Computed values

| compound | space group | system | functional | result |
|---|---|---|---|---|
| GaInP2 | #156 | +3.6% shear strain between [1-100] and [11-20] | DFT-r2SCAN | E_strained − E_unstrained 3.916 meV/atom; σ_shear 1.508 GPa |
| GeSi3 | #160 | -1.5% biaxial strain in the (0001) plane | GFN1-xTB (tight binding) | E_strained − E_unstrained 5.662 meV/atom; direction-averaged in-plane stress σ_ip (positive for tension) -2.733 GPa |
| Sc3AlO6 | #146 | -1.5% uniaxial strain along [0001] | rigid-ion Morse (force field) | E_strained − E_unstrained 1.905 meV/atom; uniaxial stress (tension positive) -3.712 GPa |
| CsO | #71 | +2% biaxial strain in the (100) plane | vdW-DF-C09 | E_strained − E_unstrained 3.538 meV/atom; direction-averaged in-plane stress σ_ip (positive for tension) 1.169 GPa |
| ZrTiV2N4 | P2/m | +2.4% biaxial strain in the (001) plane, other dimensions held | MACE-MPA-0 (machine-learned potential) | E_strained − E_unstrained 17.17 meV/atom; direction-averaged in-plane stress σ_ip (positive for tension) 10.98 GPa |
| MoW3Se8 | #25 | -1% biaxial strain in the (010) plane | PBE+D3(BJ) | E_strained − E_unstrained 3.133 meV/atom; direction-averaged in-plane stress σ_ip (positive for tension) -2.401 GPa |
| rutile TiO2 | P42/mnm | -1.5% biaxial strain in the (110) plane | vdW-DF2 | E_strained − E_unstrained 8.693 meV/atom; direction-averaged in-plane stress σ_ip (positive for tension) -8.604 GPa |
| Hf2BaO5 | #12 | +2.25% uniaxial strain along [010], other dimensions held | MACE-MPA-0 (machine-learned potential) | E_strained − E_unstrained 6.241 meV/atom; uniaxial stress (tension positive) 5.682 GPa |
| Cd2SSe | #156 | +3% biaxial strain in the (11-20) plane, other dimensions held | Stillinger-Weber (force field) | E_strained − E_unstrained 19.64 meV/atom; direction-averaged in-plane stress σ_ip (positive for tension) 3.804 GPa |
| Mo4S4SeTe3 | Cm | +0.8% biaxial strain in the (100) plane | SevenNet-l3i5+D3(BJ) (machine-learned potential) | E_strained − E_unstrained 1.383 meV/atom; direction-averaged in-plane stress σ_ip (positive for tension) 1.382 GPa |
| AlGaIn2O6 | #187 | -0.8% uniaxial strain along [0001] | DFT-PBE | E_strained − E_unstrained 0.510 meV/atom; uniaxial stress (tension positive) -1.594 GPa |
| SnSi5 | P3m1 | +2.4% biaxial strain in the (0001) plane, other dimensions held | DFT (LDA) | E_strained − E_unstrained 15.57 meV/atom; direction-averaged in-plane stress σ_ip (positive for tension) 4.563 GPa |